Calculated properties

According to GGA-PBEsol, anti-ReO3 tricopper nitride (+0.75% equibiaxial strain in (001)) has an E_strained − E_unstrained of 1.413 meV per atom and a mean biaxial stress (tension positive) of 2.244 GPa.
According to r2SCAN+D4, TeS2 (space group C2) (+2.4% biaxial strain in the (100) plane) has an E_strained − E_unstrained of 4.772 meV per atom and a mean biaxial stress (tension positive) of 1.183 GPa.
According to PET-OMAD-S (machine-learned potential), β-gallium sesquioxide (-4.5% equibiaxial strain in (001)) has an E_strained − E_unstrained of 38.27 meV per atom and a mean biaxial stress (tension positive) of -11.50 GPa.
According to PET-OMat-S+D3(BJ) (machine-learned potential), Ba₂Mg₂SeS₃ (space group Pmm2, no. 25) (uniaxial [001] strain of +1%) has an E_strained − E_unstrained of 0.679 meV per atom and a stress along the uniaxial loading direction (positive for tension) of 0.821 GPa.
At the SevenNet-l3i5 (machine-learned potential) level, YAgSe₂ (space group C2/m, no. 12) (-0.5% equibiaxial strain in (010)) shows an E_strained − E_unstrained of 0.296 meV per atom and a mean biaxial stress (tension positive) of -0.363 GPa.
According to vdW-DF-C09, Ag₂CdZrS₄ (space group I-42m, no. 121) (-1.5% equibiaxial strain in (100)) (remark: doubtful: this method may have relaxed the cell to another structure than the given one) has an E_strained − E_unstrained of 0.047 meV per atom and a mean biaxial stress (tension positive) of 0.037 GPa.
According to PET-MAD-S 1.6+D3(BJ) (machine-learned potential), coloradoite (mercury(II) telluride) (-1.2% equibiaxial strain in (001)) has an E_strained − E_unstrained of 0.664 meV per atom and a mean biaxial stress (tension positive) of -0.299 GPa.
According to MACE-MPA-0 (machine-learned potential), L12 Pt₃Sn (space group Pm-3m, no. 221) (+1% equibiaxial strain in (111)) has an E_strained − E_unstrained of 2.443 meV per atom and a mean biaxial stress (tension positive) of 2.303 GPa.
At the r²SCAN level, CaCuTeF (space group P4/nmm) (+1.5% biaxial strain in the (001) plane, other dimensions held) shows an E_strained − E_unstrained of 3.901 meV per atom and a mean biaxial stress (tension positive) of 2.128 GPa.
At the GGA-PBEsol level, Mg3ZnO4 (space group C2/m) (+1.5% biaxial strain in the (100) plane) shows an E_strained − E_unstrained of 4.590 meV per atom and a mean biaxial stress (tension positive) of 5.379 GPa.
At the GGA-PBEsol level, BaSi2 (space group P4332) (-2.4% biaxial strain in the (001) plane) shows an E_strained − E_unstrained of 8.484 meV per atom and a mean biaxial stress (tension positive) of -2.300 GPa.
According to GGA-PBEsol, AgZn₂InO₄ (space group I-42m, no. 121) (uniaxial [110] strain of -2%) has an E_strained − E_unstrained of 1.244 meV per atom and a stress along the uniaxial loading direction (positive for tension) of -1.457 GPa.
According to r²SCAN, AlSiP (space group R3m, no. 160) (+1.5% equibiaxial strain in (11-20)) has an E_strained − E_unstrained of 5.635 meV per atom and a mean biaxial stress (tension positive) of 2.908 GPa.
According to r²SCAN, BaCuAs2 (space group Cmcm) (-1.5% biaxial strain in the (001) plane, other dimensions held) (remark: doubtful) has an E_strained − E_unstrained of 4.862 meV per atom.
According to LDA, AsSeCl (space group P3m1, no. 156) (+3% biaxial (0001) strain at constant perpendicular cell length) has an E_strained − E_unstrained of 14.16 meV per atom and a mean biaxial stress (tension positive) of 3.234 GPa.
At the r2SCAN+rVV10 level, Sn₂As₂Te₅ (space group P-3m1, no. 164) (-2% equibiaxial strain in (0001)) shows an E_strained − E_unstrained of 6.401 meV per atom and a mean biaxial stress (tension positive) of -1.759 GPa.